Computed values

At the PBEsol level, zinc metasilicate (Imm2, No. 44) (ε_biax = +2% in the (010) plane, all other strains zero) shows a hole mass (harmonic mean over directions) of 0.944 m_e and a mean in-plane stress, positive in tension of 10.85 GPa. At the AM05 level, ScInSi2O7 (C2/m) shows a hole mass (harmonic mean over directions) of 2.761 m_e. According to PBEsol, Te₂V₂O₉ (Fdd2, No. 43) ((001)-plane biaxial strain: +3%) (remark: doubtful) has a hole mass (harmonic mean over directions) of 2.646 m_e. At the PBE level, Mg4Se3S5 (P1) (remark: doubtful) shows a hole mass (harmonic mean over directions) of 0.353 m_e. At the GLLB-SC level, CsPbBrCl₂ perovskite (P4/mmm, No. 123) ((100)-plane biaxial strain: -1%) shows a hole mass (harmonic mean over directions) of 0.210 m_e. According to GLLB-SC, NaBiF6 (Fm-3m) (on the lattice of NaSbF6) (remark: doubtful: the pseudopotential, basis or grid may have caused an error) has a hole mass (harmonic mean over directions) of 2.292 m_e. At the PBE level, Ca₂BiNbO₆ (Amm2, No. 38) (remark: doubtful) shows a hole mass (harmonic mean over directions) of 2.022 m_e. According to PBEsol, LaAlO3 (Imma) (+3.6% biaxial strain in the (001) plane) (remark: doubtful) has a hole mass (harmonic mean over directions) of 1.648 m_e. According to optB86b-vdW, HfTi₃O₈ (C2/m, No. 12) (uniaxial strain ∥ [001]: -0.75%) has a hole mass (harmonic mean over directions) of 2.890 m_e. According to PBEsol, Al₂ZrO₅ (Cmcm, No. 63) (+3.38% [100]/[001] shear strain) has a hole mass (harmonic mean over directions) of 1.123 m_e, an energy relative to the unstrained cell of 4.123 meV/atom and a shear stress of 3.498 GPa. At the r²SCAN+rVV10 level, MnH₂O₂ (P3̄m1, No. 164) (using the MgH₂O₂ cell parameters) (remark: doubtful) shows a hole mass (harmonic mean over directions) of 1.529 m_e. At the r²SCAN level, MgZnHgTe₃ (Imm2, No. 44) (ε_biax = +2% in the (001) plane, all other strains zero) shows a hole mass (harmonic mean over directions) of 0.238 m_e, an energy relative to the unstrained cell of 7.094 meV/atom and a mean in-plane stress, positive in tension of 1.677 GPa. According to PBEsol, GaAl₂As₃ (Imm2, No. 44) (uniaxial strain ∥ [100]: -3.6%) has a hole mass (harmonic mean over directions) of 0.183 m_e, an energy relative to the unstrained cell of 10.64 meV/atom and a uniaxial stress, positive in tension of -4.174 GPa. According to PBEsol, Sn₂HfZrO₆ (P4mm, No. 99) has a hole mass (harmonic mean over directions) of 0.502 m_e. At the PBE level, Ba₂SrTi₃O₉ (Pm, No. 6) ((001)-plane biaxial strain: +1.6%) (remark: doubtful) shows a hole mass (harmonic mean over directions) of 1.259 m_e. At the PBE level, Pb₂HfTiO₆ (P4mm, No. 99) shows a hole mass (harmonic mean over directions) of 0.560 m_e. At the GLLB-SC level, Tl₆NbAsSe₈ (P4̄3m, No. 215) ((001)-plane biaxial strain: -3%) shows a hole mass (harmonic mean over directions) of 0.883 m_e. At the PBE+D3(BJ) level, ZrSnS₃Se (P3m1, No. 156) (uniaxial strain ∥ [11̄00]: -0.75%) shows a hole mass (harmonic mean over directions) of 0.302 m_e, an energy relative to the unstrained cell of 0.492 meV/atom and a uniaxial stress, positive in tension of -0.883 GPa. At the PBE+rVV10L level, KNaMgF₄ (I4mm, No. 107) ((001)-plane biaxial strain: -2.4%) (remark: doubtful) shows a hole mass (harmonic mean over directions) of 3.810 m_e. At the LDA level, GeSi4C5 (I-4) (-1% uniaxial strain along [110]) shows a hole mass (harmonic mean over directions) of 0.516 m_e, an energy relative to the unstrained cell of 1.332 meV/atom and a uniaxial stress, positive in tension of -4.116 GPa. According to optB86b-vdW, SnGe₃TeSe₃ (Pm, No. 6) (ε_biax = +2.4% in the (001) plane, all other strains zero) has a hole mass (harmonic mean over directions) of 0.507 m_e. At the r²SCAN level, SrPbHf₂O₆ (P4/mmm, No. 123) (remark: doubtful) shows a hole mass (harmonic mean over directions) of 1.496 m_e. According to LDA, Cd₃ZnS₃Se (Pm, No. 6) (uniaxial strain ∥ [010]: +0.75%) has a hole mass (harmonic mean over directions) of 0.313 m_e, an energy relative to the unstrained cell of 0.205 meV/atom and a uniaxial stress, positive in tension of 0.374 GPa. According to LDA, In₆WO₁₂ (R3̄, No. 148) ((0001)-plane biaxial strain: +4.5%) has a hole mass (harmonic mean over directions) of 4.149 m_e.